Simulation summary

| Formula | Symmetry | Method | Shear modulus μ [GPa] | Young's modulus E [GPa] |
|---|---|---|---|---|
| Sc4Hf3O12 | P-1 | r²SCAN | 82 | 217 |